Simulation summary

Q: What does r²SCAN with HSE06 band edges give for a K vacancy defect (v_K) in beta-KBH4?
A: The transition level above valence band (+3/+1) is 1.57 eV and the transition level below conduction band (+3/+1) is 5.83 eV.

Task: estimate the HSE06 result for F on S's site in WMoS4 in Cmm2 (site 4e at 0 0.12 0.33).
Answer: transition level above valence band (0/-1) 1.27 eV and transition level below conduction band (0/-1) 0.26 eV

Task: estimate the DD-RSH-CAM result for a C vacancy defect (v_C) in tetragonal LiCa2C3H in P4/mbm, tetragonal (2d position, fractional coordinates 0, 0.5, 0).
Answer: transition level above valence band (-1/-2) 2.02 eV and transition level below conduction band (-1/-2) 0.31 eV

Task: estimate the r²SCAN with HSE06 band edges result for Pd on Ta's site in B-Ta2O5 in C2/c.
Answer: transition level above valence band (+1/0) 0.89 eV, transition level below conduction band (+1/0) 3.80 eV, transition level above valence band (0/-1) 1.31 eV, transition level below conduction band (0/-1) 3.38 eV, transition level above valence band (-1/-2) 2.76 eV and transition level below conduction band (-1/-2) 1.93 eV

Task: estimate the DD-RSH-CAM result for interstitial H in CaGa2P2 in P63/mmc.
Answer: transition level above valence band (+1/0) 0.01 eV, transition level below conduction band (+1/0) 0.74 eV, transition level above valence band (0/-1) 0.01 eV and transition level below conduction band (0/-1) 0.74 eV

Task: estimate the HSE06 result for Sb on Sn's site in stannite Cu2CdSnSe4 in I-42m.
Answer: transition level above valence band (+1/0) 0.53 eV and transition level below conduction band (+1/0) 0.08 eV

Task: estimate the HSE06 result for H in an interstitial position (H_i) in marcasite FeTe2.
Answer: transition level above valence band (+1/-1) 0.65 eV and transition level below conduction band (+1/-1) 0.44 eV

Task: estimate the HSE06 result for a N-for-As substitution (N_As) in monoclinic IrSbAs in P2_1/c, monoclinic.
Answer: transition level above valence band (+1/0) 0.05 eV and transition level below conduction band (+1/0) 1.22 eV

Task: estimate the HSE06 result for a native Al interstitial (Al_i) in rhombohedral K2LiAlH6 in R-3m, rhombohedral.
Answer: transition level above valence band (+3/+1) 2.26 eV, transition level below conduction band (+3/+1) 1.43 eV and transition level below conduction band (+1/0) 0.55 eV

Q: What does HSE06 give for a Se-for-In substitution (Se_In) in amorphous O0.5714In0.1429Ga0.1429Zn0.1429 (averaged over sites) (remark: this method failed its lab check; a learned potential made the glass)?
A: The transition level above valence band (+3/+2) is 1.52 eV, the transition level below conduction band (+3/+2) is 1.17 eV and the transition level above valence band (+3/+1) is 1.00 eV.

Q: What does r²SCAN with HSE06 band edges give for a native Al interstitial (Al_i) in trigonal GaAlN2 in P3m1, trigonal (remark: further charges may be stable)?
A: The transition level above valence band (+3/+1) is 2.46 eV and the transition level below conduction band (+3/+1) is 1.76 eV.

Task: estimate the DD-RSH-CAM result for P vacancy in pyrite-type PtP2 in Pa-3.
Answer: transition level above valence band (-2/-3) 1.12 eV and transition level below conduction band (-2/-3) 0.27 eV